Q: What does rev-vdW-DF2//r2SCAN+rVV10 give for the reaction H2O(g) → O(surface) + H2(g) on Ge(100)-(2×1)-Cl with Cl–Ge–Ge–Cl dimers, after uptake of 6.3 O per nm² (1.28 nm² cell) (remark: r2SCAN+rVV10 missed its lab check on metals; a rebuilt layer, which a real surface needn't reach)?
A: The mean reaction energy (from zero up to this coverage) is 0.03 eV.

Q: What does r2SCAN+rVV10 give for the band of the bend of OH bonded to two Al and Ti (mixed with the bend of OH bonded to two Al; the 3rd highest in wavenumber of 4 such; one mode per cell) at the reacting site after the step O-SiMe3* + TiCl4 → O-TiCl3* + SiMe3Cl (earlier: SiMe3(NMe2) binds at O-H and loses NMe2 as HNMe2) on hydroxylated α-Al₂O₃(0001) with a bridging OH density of 15.3 nm⁻² (1.4 nm² cell) (remark: not checked against measurements; the product may have lower forms)?
A: The infrared intensity (per cell, field normal to the surface) is 100 km/mol.

Q: What does r2SCAN molecular dynamics give for the recoil ejection of F from the surface of reconstructed F-terminated a-HfO₂ surface (kick along the outward normal to the F atom, which has 2 F-Hf bonds to the surface and lies 1.66 Å below the highest atom, 1.19 nm² cell at 0 K) (remark: not checked against measurements; the fragment may still share charge with the slab where its flight was stopped; a learned potential made the glass; from the kinematics of one elastic head-on hit from behind, so not a sputtering threshold)?
A: The minimum He ion energy to give the threshold recoil is 17.1 eV, the minimum Ne ion energy to give the threshold recoil is 9.87 eV, the minimum Ar ion energy to give the threshold recoil is 11.3 eV, the minimum Kr ion energy to give the threshold recoil is 16.4 eV, the minimum Xe ion energy to give the threshold recoil is 22.3 eV and the minimum electron energy to give the threshold recoil is 79.2 keV.

Q: What does DFT-r2SCAN give for diffusion of interstitial Rh in tantalum monocarbide in Fm-3m, no. 225?
A: The Bader charge of Rh (at the transition state) is -0.35 e, the magnetic moment of Rh (at the transition state) is 0 μB, the relaxation volume (at the transition state) is 24.4 Å³, the shortest Rh-C distance (at the transition state) is 1.94 Å and the shortest Rh-Ta distance (at the transition state) is 2.13 Å.

Task: estimate the PBEsol on HSE06 geometries result for a Si dangling bond (backed by three Si) (charge 0; spin moment 1 μB; 0.8 Å into the Si from the interface; nearest its centre are Si at 0.0 Å, Si at 2.3 Å and Si at 2.3 Å) in a stack of SiO₂ on (001) silicon (remark: atoms' shifts narrowly missed their lab check; one small model of the interface).
Answer: initial-state Si 2p binding-energy shift caused by the defect (one atom 4.0 Å from the defect's centre) -0.01 eV and initial-state O 1s binding-energy shift caused by the defect (mean over 2 atoms 4.1 Å from the defect's centre) 0.00 eV

Q: What does HSE06-D3(BJ)//r2SCAN+rVV10 give for the etch step (*O)SiF3 + H(g) → *O• + SiHF3(g) (H• breaking the last Si-O back bond, from the Si side; once the site has reacted with 1 HF) on α-quartz SiO₂(0001) at a coverage of 9.7 F nm⁻² (1.44 nm² cell) (remark: not checked against measurements)?
A: The adsorption energy before reaction (negative if bound) is -0.01 eV, the reaction energy (from the separated reactants to the separated products) is 2.10 eV, the reaction energy (from the separated reactants to the adsorbed products, before desorption) is 1.70 eV and the desorption energy of the gaseous product is 0.40 eV.

Task: estimate the HSE06 on r2SCAN geometries result for an In atom (bonded to 5 O; 3.98 Å from the defect) at an O vacancy with one H 3.7 Å away (charge -1; as H on metal; the missing O was bonded to 1 In and 2 Zn; the metals nearest to the vacant site are Zn at 1.7 Å, In at 1.8 Å, Zn at 1.8 Å, Zn at 3.0 Å and In at 3.4 Å) in amorphous In-Zn oxide (In:Zn = 2:1) (remark: such values missed their lab check, which had only other elements; a learned potential made the glass; it may ionize in a larger cell; metals trap two of the electrons, and in HSE06 such forms are almost never as stable as charge +1).
Answer: quadrupole coupling C_Q of ¹¹⁵In -114 MHz

Task: estimate the HSE06 ΔSCF result for a Ge atom (bonded to 3 Si at 2.40 to 2.67 Å and 1 Ge at 2.52 Å; 2.1 Å from the defect's centre; 6.0 Å into the Si0.5Ge0.5 from the interface) at a Ge vacancy (charge -2; 4.9 Å into the Si0.5Ge0.5 from the interface) in a stack of coherently strained Si₀.₅Ge₀.₅ on (001) silicon (remark: atoms' shifts narrowly missed their lab check; one small model of the interface).
Answer: core-level Ge 2p binding-energy shift (relative to the same atom without the defect) -0.91 eV

Task: estimate the PBEsol on HSE06 geometries result for the Ge-Mg pair (Ge_Si–Mg_Si) in β-trisilicon tetranitride (charge -1, spin 1/2, about Cs symmetry, nucleus: Si with 4 N at 1.73 to 1.74 Å, 3.31 Å from the atom with the most spin, mean of 2 alike).
Answer: net spin on the atom (in its Voronoi cell) 0.001 electrons

Q: What does rev-vdW-DF2//r2SCAN+rVV10 give for the reaction Si(SiH3)4(g) + H* → Si(SiH3)3* + SiH4(g) (exchange with a surface group; the two bonds swap partners) at a surface Si atom on hydrogen-covered Si(001) with a (2×1) reconstruction (2.36 nm² cell) (remark: not checked against measurements)?
A: The adsorption energy before reaction (negative if bound) is -0.60 eV, the reaction energy (from the separated reactants to the separated products) is -0.63 eV, the reaction energy (from the separated reactants to the adsorbed products, before desorption) is -0.66 eV and the desorption energy of the gaseous product is 0.04 eV.

Task: estimate the ωB97M-V/C-PCM//B3LYP-D4 result for F⁻-mediated hydrolysis of the Si–O linkage in the SiO₂ model compound SiF₃-OSi(OH)₃ under aqueous conditions (3 further explicit waters, etchant at 1 mol/L, associative path) (remark: this method missed its lab check).
Answer: Gibbs energy of the product complex relative to the separated reactants (25 °C) -24.9 kJ/mol

Task: estimate the r2SCAN+rVV10//rev-vdW-DF2 result for CH₃CH(CH₃)NH₂(ads) → CH₃CH(CH₃)NH(ads) + H(ads) on Al/Cu-terminated η2-CuAl(001) in the b < c < a axis setting (remark: not checked against measurements).
Answer: reaction energy (each species adsorbed separately) -0.09 eV

Task: estimate the DFT-r2SCAN result for an O atom (bonded to 4 In; 3.97 Å from the defect) at interstitial H (charge -1; as H on metal; nearest metals In at 1.9 Å, In at 2.0 Å, Zn at 2.7 Å, In at 3.2 Å and In at 3.4 Å) in amorphous In-Zn oxide (In:Zn = 5:1) (remark: not checked against measurements; a learned potential made the glass; usually not the lowest form at this charge; without the cell's charged background, about 0.2 eV higher per unit of positive charge; with the core hole its sign may differ).
Answer: initial-state O 1s binding-energy shift (relative to its element's mean in the defect-free film) 0.03 eV and initial-state O 1s binding-energy shift (relative to the same atom without the defect) -0.15 eV

Q: What does r2SCAN-D4//ωB97X-D3(BJ) give for the gas-phase dissociative electron attachment e⁻ + InMe2(iPr-amd) → InMe(iPr-amd)⁻ + CH3 (iPr-amd: N,N'-diisopropylacetamidinato) (remark: not checked against measurements)?
A: The thermochemical threshold energy at 0 K is 1.30 eV.

Q: What does rev-vdW-DF2 give for atomic Al adsorbed on Al-terminated RuAl(100) precovered with 14.9 Al per nm² (1.61 nm² cell) (remark: the layer is metastable)?
A: The net Bader charge on the adsorbate is 0.09 e, the work function change on adsorption is 0.03 eV and the highest harmonic wavenumber of the adsorbate is 208 cm-1.

Task: estimate the DFT-PBEsol result for cluster of 2 Fe atoms on Rh(111) (lowest flat-lying form).
Answer: shortest Fe-Fe distance within the cluster 2.58 Å, shortest distance to a surface Rh atom 2.35 Å, net Bader charge on the cluster 0.82 e, net Hirshfeld spin moment on the cluster 6.6 μB and adhesion energy against the free cluster frozen in this shape (positive if bound) 7.57 eV

Q: What does r2SCAN+rVV10 give for an unsupported 8-cation-layer Hf₀.₅Zr₀.₅O₂ (011) slab cleaved from the centrosymmetric orthorhombic Pbcn phase (indexed on a 4.9 × 5.7 × 5.2 Å cell, Hf and Zr in alternate planes, with 2 H2O taken up on each face per 38 Å² cell) (remark: not checked against measurements)?
A: The energy of the crystal that it was cut from relative to the bulk monoclinic (P21/c) phase is 131.9 meV per cation.

Task: estimate the DFT-HSE06 result for Sb on Bi's site in rhombohedral Bi2Te3 in R-3m (remark: this method missed its lab check).
Answer: only stable charge 0.00 e

Task: estimate the DFT-HSE06 result for an Ar interstitial in hafnium orthosilicate in I4₁/amd, no. 141 (remark: the carriers may be the host's own; a lower state may be missing; the host's gap may be too narrow; this method missed its lab check).
Answer: transition level above valence band (0/-2) 5.95 eV and transition level below conduction band (0/-2) 1.29 eV

Task: estimate the DFT-r2SCAN result for an O atom (bonded to 3 In and 1 Ga; 3.83 Å from the defect) at two interstitial H from a split H2 (charge 0; as one H on metal and a hydroxyl; the metals nearest to either H are In at 1.8 Å, Ga at 2.3 Å, In at 2.7 Å, In at 2.7 Å and In at 2.8 Å) in non-crystalline In-Ga oxide of metal composition In:Ga = 1:1 (remark: not checked against measurements; a learned potential made the glass; with the core hole its sign may differ).
Answer: initial-state O 1s binding-energy shift (relative to its element's mean in the defect-free film) 0.84 eV and initial-state O 1s binding-energy shift (relative to the same atom without the defect) 0.21 eV

Task: estimate the PBEsol ΔSCF on r2SCAN geometries result for Ir at a substitutional site in carbon in Fd-3m, no. 227 (charge +1, atom: C with 4 C at 1.51 to 1.56 Å and 1 Ir at 2.59 Å, 2.6 Å from the defect) (remark: such values missed their lab check; one k-point can split like atoms by about 0.3 eV).
Answer: core-level C 1s binding-energy shift (relative to the perfect crystal) 0.83 eV

Q: What does r2SCAN-D4/SMD//B3LYP-D4 give for silicon–hydrogen bond cleavage by the OH⁻ ion in water for silicon modeled as a SiH(SiH₃)(OH)-H cluster (3 further explicit waters, etchant at 1 mol/L, associative path) (remark: this method missed its lab check; in ωB97M-V/SMD it lies below a neighboring minimum, so is no barrier from that side)?
A: The Gibbs energy of the third transition state relative to the separated reactants (H transfer, 25 °C) is -4.3 kJ/mol.

Task: estimate the PBEsol on rescaled r2SCAN geometries result for a substrate-free layer, 0.79 nm thick, parallel to the (10-10) plane of niobium disilicide in P6₂22, no. 180 (11 atomic layers, both faces Si-terminated and cut 0.66 Å above the next Si layer, 300 K, current along [0001]) (remark: not checked against measurements).
Answer: ballistic conductance per width 3.97 G₀/nm, ballistic conductance per cross-sectional area 0.393 ×10¹⁵ S/m², ratio to the bulk's ballistic conductance per area 1.12 and ratio to the bulk's conductivity (at the same constant relaxation time) 0.519

Q: What does r2SCAN+rVV10 give for a single Pd adatom at a close-packed step of Mo(110) (remark: the slab's magnetism may be an artefact)?
A: The distance to the nearest Mo atom (at the step's foot) is 2.58 Å, the Bader charge (at the step's foot) is -0.63 e and the magnitude of its Hirshfeld spin moment (at the step's foot) is 0.00 μB.

Q: What does PBEsol on rescaled r2SCAN geometries give for a free-standing 1.82 nm thick (111) film of Nb in Im-3m (19 atomic layers, 300 K, current along [1-21]) (remark: not checked against measurements; functionals differ widely on its moments)?
A: The ballistic conductance per width is 15.2 G₀/nm, the ballistic conductance per cross-sectional area is 0.652 ×10¹⁵ S/m², the ratio to the bulk's ballistic conductance per area is 0.339 and the ratio to the bulk's conductivity (at the same constant relaxation time) is 0.140.

Q: What does DFT-HSE06 give for Re substituting for Sn in rutile stannic oxide in P4₂/mnm, no. 136 (in its lowest form at each charge) (remark: not checked against measurements)?
A: The relaxation volume (charge +1, Fermi level at the valence band top) is -4.3 Å³ and the relaxation volume (charge +1, Fermi level at the conduction band bottom) is 4.6 Å³.

Q: What does r2SCAN+rVV10 give for polar o-Hf₀.₅Zr₀.₅O₂ co-doped on the cation sublattice with Ca (6.25%) and Ta (12.5%) (stress-free, one quasi-random Hf13Zr13Ta4Ca2O64 cell, uniform polarization reversal with oxygen crossing the cation planes, through Pbcm) (remark: not checked against measurements)?
A: The switching barrier is 144.0 meV per formula unit, the energy of the reversed state relative to the start, with the dopants left in place is 3.1 meV per formula unit and the spontaneous polarization (half the charge switched along c) is 68.0 μC/cm².

Q: What does DFT-r2SCAN give for the C-O pair (C_As–O_As) in zinc-blende aluminium arsenide (charge 0, Cs symmetry, local vibrational mode: the 5th highest of 12 found about its light atoms) (remark: further local modes may be missing)?
A: The share of the mode's kinetic energy (on the defect's O) is 0.72, the share of the mode's kinetic energy (on an Al 1.94 Å from the defect's O, the higher in share of 2 such) is 0.07, the share of the mode's kinetic energy (on an Al 1.94 Å from the defect's O, the lower in share of 2 such) is 0.06, the share of the mode's kinetic energy (on an Al 1.93 Å from the defect's O) is 0.06 and the angle of the motion from a ⟨110⟩ direction (for the defect's O) is 1 degrees.

Task: estimate the finite-field PBEsol result for those unreacted O-H bonds that were held in place (4 per cell) around the step O-H* + SiMe3(NMe2) → O-SiMe3* + HNMe2 on hydroxylated wurtzite ZnO(0001), with 5.6 bridging OH per nm² (1.1 nm² cell) (remark: not checked against measurements; the slab has an unscreened polarization field; each bond is taken as a local mode).
Answer: summed infrared intensity of their stretches (before the step, field normal to the surface) 6 km/mol

Q: What does r2SCAN+rVV10 on rescaled r2SCAN geometries give for He trapped at a vacancy of Si in TiSi in Pnma (He next to 3 Ti) (remark: not checked against measurements)?
A: The binding energy of interstitial He to the vacancy (positive if they attract, without zero-point energy) is 2.93 eV and the binding energy of interstitial He to the vacancy (positive if they attract, with zero-point energy from r2SCAN) is 2.93 eV.

Q: What does TASK on r2SCAN geometries give for MgZnO₂:Ga (Pmc2₁, No. 26) with Ga substituting for 3.12% of the Zn (6.6×10²⁰ cm⁻³) (ordered alloy, periodic array of neutral dopants, at the undoped r2SCAN lattice, no spin-orbit coupling) (remark: the same calculation in HSE06 missed its lab check)?
A: The Fermi level above the valence band edge is 4.369 eV, the rise of the absorption edge is 0.596 eV, the optical effective mass of the electrons is 0.457 m_e and the unscreened plasma energy is 1.41 eV.

Q: What does PBE0-D3(BJ)/SMD//B3LYP-D4 with no outer waters give for the substitution of H₂O in [Mg(H₂O)₆]²⁺ by Br⁻ to give [MgBr(H₂O)₅]⁺ in water (remark: the same calculation in ωB97M-V/SMD missed its lab check; the method's mean absolute error on like measurements is 10.0 log units)?
A: The log10 of the binding constant at 25 °C is 2.9.